Calculations on an O atom (bonded to 2 In and 1 Ga; 3.71 Å from the defect) at interstitial H (charge -1; as a hydroxyl; nearest metals Zn at 2.5 Å, In at 2.5 Å, In at 2.7 Å, Zn at 2.7 Å and Zn at 2.8 Å) in a-InGaZnO4 cooled at a rate of 270 × 10¹² K/s with LAK on r²SCAN geometries (remark: such values missed their lab check; a learned potential made the glass; the structure isn't a minimum in HSE06; it may ionize in a larger cell; metals trap two of the electrons, and in HSE06 such forms are almost never as stable as charge +1; includes a lasting rearrangement of the glass) yield a nuclear quadrupole coupling constant C_Q of ¹⁷O of 5.32 MHz.

With HSE06 on r²SCAN geometries, we obtain for an O atom (bonded to 3 Ga; 2.81 Å from the defect) at an O vacancy holding two H (charge 0; as two H on metals; the missing O was bonded to 1 In and 2 Ga; nearest metals Ga at 1.8 Å, In at 2.1 Å, Ga at 2.9 Å, Ga at 3.0 Å and Ga at 3.3 Å) in amorphous In-Ga oxide (In:Ga = 1:1) (remark: such values missed their lab check; a learned potential made the glass; includes a lasting rearrangement of the glass) a nuclear quadrupole coupling constant C_Q of ¹⁷O of 6.34 MHz.

With r²SCAN, we obtain for an O atom (bonded to 1 Ga and 2 Zn; 3.00 Å from the defect) at an O vacancy (charge 0; the missing O was bonded to 2 Ga and 1 Zn; nearest metals Ga at 1.5 Å, Ga at 1.6 Å, Zn at 2.0 Å, Zn at 2.7 Å and Zn at 3.6 Å) in amorphous Ga-Zn oxide (Ga:Zn = 1:2) (remark: such values missed their lab check; a learned potential made the glass) a nuclear quadrupole coupling constant C_Q of ¹⁷O of 5.12 MHz and a quadrupolar asymmetry parameter ηQ of 0.59.